Crystal & Case & Functional & Remark & Result \\
\hline
formation of [Au(C$_{2}$O$_{4}$)(H$_{2}$O)$_{2}$]⁺(aq) from [Au(C$_{2}$HO$_{4}$)(H$_{2}$O)$_{3}$]²⁺(aq) with release of H⁺ and H$_{2}$O into solution & ligand, in any protonation state: oxalate & ωB97M-V/SMD//B3LYP-D4 with 12 explicit outer waters & this method missed its lab check; the method's mean absolute error on like measurements is 1.6 log units; a species may have a lower form & ionisation constant pKa at 25 °C -5.6; ΔG° of reaction at 25 °C -32.2 kJ mol⁻¹ \\
formation of [Cu(C$_{3}$H$_{4}$N$_{2}$)$_{2}$(OH)(H$_{2}$O)$_{2}$]⁺(aq) from [Cu(C$_{3}$H$_{4}$N$_{2}$)$_{2}$(H$_{2}$O)$_{4}$]²⁺(aq) with release of H⁺ and H$_{2}$O into solution & ligand, in any protonation state: pyrazole & PBE0-D3(BJ)/SMD//B3LYP-D4 with 12 explicit outer waters & the same calculation in ωB97M-V/SMD missed its lab check; the method's mean absolute error on like measurements is 2.2 log units & ionisation constant pKa at 25 °C 4.7 \\
loss of H⁺ from [Pd(C$_{2}$H$_{3}$O$_{2}$)(H$_{2}$O)$_{3}$]⁺ to give [Pd(C$_{2}$H$_{3}$O$_{2}$)(OH)(H$_{2}$O)$_{2}$] in water & ligand, in any protonation state: acetate & LC-ωPBE-D3(BJ)/SMD//B3LYP-D4 with no outer waters and a literature proton hydration energy & the same calculation in ωB97M-V/SMD missed its lab check; the method's mean absolute error on like measurements is 4.1 log units & ionisation constant pKa at 25 °C 4.5 \\
dissociation of [TaO(H$_{3}$SiO$_{4}$)(OH)$_{3}$(H$_{2}$O)]⁻ into [TaO(H$_{2}$SiO$_{4}$)(OH)$_{3}$(H$_{2}$O)]²⁻ and H⁺ in water & ligand, in any protonation state: silicate & ωB97M-V/C-PCM//B3LYP-D4 with no outer waters and a literature proton hydration energy & the same calculation in ωB97M-V/SMD missed its lab check & ionisation constant pKa at 25 °C 15.5 \\
loss of H⁺ and H$_{2}$O from [Fe(C$_{3}$H$_{3}$O$_{4}$)(H$_{2}$O)$_{5}$]⁺ to give [Fe(C$_{3}$H$_{2}$O$_{4}$)(H$_{2}$O)$_{4}$] in water & ligand, in any protonation state: malonate & ωB97M-V/C-PCM//B3LYP-D4 with no outer waters and a literature proton hydration energy & the same calculation in ωB97M-V/SMD missed its lab check & ionisation constant pKa at 25 °C 1.9 \\
deprotonation of [Ge(C$_{6}$H$_{4}$O$_{2}$)$_{2}$(H$_{2}$O)$_{2}$] to [Ge(C$_{6}$H$_{4}$O$_{2}$)$_{2}$(OH)(H$_{2}$O)]⁻ and H⁺ in aqueous solution & ligand, in any protonation state: catecholate & ωB97M-V/SMD//B3LYP-D4 with no outer waters and a literature proton hydration energy & this method missed its lab check; the method's mean absolute error on like measurements is 4.1 log units & ionisation constant pKa at 25 °C -2.8; ΔG° of reaction at 25 °C -16.2 kJ mol⁻¹ \\
loss of H⁺ from [Fe(H$_{3}$SiO$_{4}$)(H$_{2}$O)$_{5}$]⁺ to give [Fe(H$_{3}$SiO$_{4}$)(OH)(H$_{2}$O)$_{4}$] in water & ligand, in any protonation state: silicate & PBE0-D3(BJ)/SMD//B3LYP-D4 with 12 explicit outer waters & the same calculation in ωB97M-V/SMD missed its lab check; the method's mean absolute error on like measurements is 2.2 log units & ionisation constant pKa at 25 °C 7.2 \\
[Au(C$_{5}$H$_{7}$O$_{2}$)(H$_{2}$O)$_{3}$]²⁺(aq) ⇌ [Au(C$_{5}$H$_{7}$O$_{2}$)(OH)(H$_{2}$O)$_{2}$]⁺(aq) + H⁺(aq) & ligand, in any protonation state: acetylacetonate & ωB97M-V/SMD//B3LYP-D4 with 12 explicit outer waters plus a DLPNO-CCSD(T) correction found without them & the same calculation in ωB97M-V/SMD missed its lab check; the method's mean absolute error on like measurements is 1.9 log units & ionisation constant pKa at 25 °C -2.2 \\
[Pt(C$_{3}$H$_{4}$N$_{2}$)(H$_{2}$O)$_{3}$]²⁺(aq) ⇌ [Pt(C$_{3}$H$_{4}$N$_{2}$)(OH)(H$_{2}$O)$_{2}$]⁺(aq) + H⁺(aq) & ligand, in any protonation state: pyrazole & ωB97M-V/SMD//B3LYP-D4 with no outer waters and a literature proton hydration energy & this method missed its lab check; the method's mean absolute error on like measurements is 4.1 log units & ionisation constant pKa at 25 °C -2.7; ΔG° of reaction at 25 °C -15.5 kJ mol⁻¹ \\
deprotonation of [Ca(C$_{4}$H$_{4}$O$_{6}$)(H$_{2}$O)$_{5}$] to [Ca(C$_{4}$H$_{4}$O$_{6}$)(OH)(H$_{2}$O)$_{4}$]⁻ and H⁺ in aqueous solution & ligand, in any protonation state: L-tartrate & PBE0-D3(BJ)/SMD//B3LYP-D4 with no outer waters and a literature proton hydration energy & the same calculation in ωB97M-V/SMD missed its lab check; the method's mean absolute error on like measurements is 4.1 log units & ionisation constant pKa at 25 °C 16.4 \\
formation of [Y(C$_{3}$H$_{2}$O$_{4}$)(H$_{2}$O)$_{5}$]⁺(aq) from [Y(C$_{3}$H$_{3}$O$_{4}$)(H$_{2}$O)$_{7}$]²⁺(aq) with release of H⁺ and 2 H$_{2}$O into solution & ligand, in any protonation state: malonate & r2SCAN-D4/SMD//B3LYP-D4 with no outer waters and a literature proton hydration energy & the same calculation in ωB97M-V/SMD missed its lab check; the method's mean absolute error on like measurements is 4.0 log units & ionisation constant pKa at 25 °C 1.1 \\
the aqueous equilibrium [Fe(C2H5O7P2)(H2O)4]⁻ ⇌ [Fe(C2H4O7P2)(H2O)4]²⁻ + H⁺ & ligand, in any protonation state: 1-hydroxyethane-1,1-diphosphonate & PBE0-D3(BJ)/SMD//B3LYP-D4 with 12 explicit outer waters & the same calculation in ωB97M-V/SMD missed its lab check; the method's mean absolute error on like measurements is 2.2 log units & ionisation constant pKa at 25 °C 4.5 \\
formation of [La(C$_{6}$H$_{4}$O$_{2}$)(H$_{2}$O)$_{6}$]⁺(aq) from [La(C$_{6}$H$_{5}$O$_{2}$)(H$_{2}$O)$_{7}$]²⁺(aq) with release of H⁺ and H$_{2}$O into solution & ligand, in any protonation state: catecholate & r2SCAN-D4/SMD//B3LYP-D4 with 12 explicit outer waters & the same calculation in ωB97M-V/SMD missed its lab check; the method's mean absolute error on like measurements is 2.6 log units & ionisation constant pKa at 25 °C 1.1 \\
the aqueous equilibrium [Ru(SO4)(H2O)5] ⇌ [Ru(SO4)(OH)(H2O)4]⁻ + H⁺ & ligand, in any protonation state: sulfate & DLPNO-CCSD(T)/CBS//B3LYP-D4 plus ωB97M-V/SMD solvation with no outer waters and a literature proton hydration energy & the same calculation in ωB97M-V/SMD missed its lab check; the method's mean absolute error on like measurements is 4.4 log units; a structure keeps a stray imaginary mode & ionisation constant pKa at 25 °C 13.3 \\
the aqueous equilibrium [Au(C2H3N3)(H2O)3]³⁺ ⇌ [Au(C2H3N3)(OH)(H2O)2]²⁺ + H⁺ & ligand, in any protonation state: 1,2,4-triazole & PBE0-D3(BJ)/SMD//B3LYP-D4 with no outer waters and a literature proton hydration energy & the same calculation in ωB97M-V/SMD missed its lab check; the method's mean absolute error on like measurements is 4.1 log units & ionisation constant pKa at 25 °C -15.4 \\
loss of H⁺ from [Mn(CH$_{2}$N$_{5}$)(H$_{2}$O)$_{5}$]⁺ to give [Mn(CH$_{2}$N$_{5}$)(OH)(H$_{2}$O)$_{4}$] in water & ligand, in any protonation state: 5-aminotetrazolate & r2SCAN-D4/SMD//B3LYP-D4 with no outer waters and a literature proton hydration energy & the same calculation in ωB97M-V/SMD missed its lab check; the method's mean absolute error on like measurements is 4.0 log units & ionisation constant pKa at 25 °C 12.9 \\
[La(C$_{3}$H$_{3}$O$_{4}$)(H$_{2}$O)$_{8}$]²⁺(aq) ⇌ [La(C$_{3}$H$_{2}$O$_{4}$)(H$_{2}$O)$_{8}$]⁺(aq) + H⁺(aq) & ligand, in any protonation state: malonate & ωB97M-V/SMD//B3LYP-D4 with no outer waters and a literature proton hydration energy & this method missed its lab check; the method's mean absolute error on like measurements is 4.1 log units & ionisation constant pKa at 25 °C 2.3; ΔG° of reaction at 25 °C 13.0 kJ mol⁻¹ \\
deprotonation of [As(C$_{2}$H$_{3}$O$_{2}$)(OH)$_{2}$] to [AsO(C$_{2}$H$_{3}$O$_{2}$)(OH)]⁻ and H⁺ in aqueous solution & ligand, in any protonation state: acetate & ωB97M-V/SMD//B3LYP-D4 with 12 explicit outer waters plus a DLPNO-CCSD(T) correction found without them & the same calculation in ωB97M-V/SMD missed its lab check; the method's mean absolute error on like measurements is 1.9 log units & ionisation constant pKa at 25 °C 7.9 \\
[Au(CH$_{3}$N$_{5}$)(OH)(H$_{2}$O)$_{2}$]²⁺(aq) ⇌ [Au(CH$_{3}$N$_{5}$)(OH)$_{2}$(H$_{2}$O)]⁺(aq) + H⁺(aq) & ligand, in any protonation state: 5-aminotetrazolate & PBE0-D3(BJ)/SMD//B3LYP-D4 with no outer waters and a literature proton hydration energy & the same calculation in ωB97M-V/SMD missed its lab check; the method's mean absolute error on like measurements is 4.1 log units & ionisation constant pKa at 25 °C -7.6 \\
loss of H⁺ and H$_{2}$O from [Au(C$_{3}$H$_{3}$O$_{4}$)(OH)(H$_{2}$O)$_{2}$]⁺ to give [Au(C$_{3}$H$_{2}$O$_{4}$)(OH)(H$_{2}$O)] in water & ligand, in any protonation state: malonate & PBE0-D3(BJ)/SMD//B3LYP-D4 with 12 explicit outer waters & the same calculation in ωB97M-V/SMD missed its lab check; the method's mean absolute error on like measurements is 2.2 log units & ionisation constant pKa at 25 °C -0.3 \\
aqueous acid–base equilibrium [Pb(SO$_{4}$)(H$_{2}$O)$_{3}$] ⇌ [Pb(SO$_{4}$)(OH)(H$_{2}$O)]⁻ + H⁺ + H$_{2}$O & ligand, in any protonation state: sulfate & PBE0-D3(BJ)/SMD//B3LYP-D4 with no outer waters and a literature proton hydration energy & the same calculation in ωB97M-V/SMD missed its lab check; the method's mean absolute error on like measurements is 4.1 log units & ionisation constant pKa at 25 °C 9.6 \\
equilibrium [Mn(C$_{2}$H$_{3}$O$_{2}$)(H$_{2}$O)$_{4}$]⁺ + H$_{2}$O ⇌ [Mn(C$_{2}$H$_{3}$O$_{2}$)(OH)(H$_{2}$O)$_{4}$] + H⁺ in aqueous solution & ligand, in any protonation state: acetate & LC-ωPBE-D3(BJ)/SMD//B3LYP-D4 with no outer waters and a literature proton hydration energy & the same calculation in ωB97M-V/SMD missed its lab check; the method's mean absolute error on like measurements is 4.1 log units & ionisation constant pKa at 25 °C 15.4 \\
the aqueous equilibrium [WO(C6H4O2)(C6H5O2)(OH)] ⇌ [WO(C6H4O2)2(OH)]⁻ + H⁺ & ligand, in any protonation state: catecholate & LC-ωPBE-D3(BJ)/SMD//B3LYP-D4 with no outer waters and a literature proton hydration energy & the same calculation in ωB97M-V/SMD missed its lab check; the method's mean absolute error on like measurements is 4.1 log units & ionisation constant pKa at 25 °C 1.2 \\
loss of H⁺ from [Cr(SO$_{4}$)(H$_{2}$O)$_{5}$]⁺ to give [Cr(SO$_{4}$)(OH)(H$_{2}$O)$_{4}$] in water & ligand, in any protonation state: sulfate & ωB97M-V/SMD//B3LYP-D4 with 12 explicit outer waters & this method missed its lab check; the method's mean absolute error on like measurements is 1.6 log units; a structure keeps a stray imaginary mode & ionisation constant pKa at 25 °C 6.2; ΔG° of reaction at 25 °C 35.3 kJ mol⁻¹ \\